Simulation summary

[r2SCAN] LaMnFeGe2 (I-4m2): shear modulus = 59.0 GPa, tensile modulus = 144 GPa, Poisson ratio (ν) = 0.22, mass per unit volume = 6.93 g/cm^3, bulk modulus of elasticity = 86.0 GPa, A_U = 0.25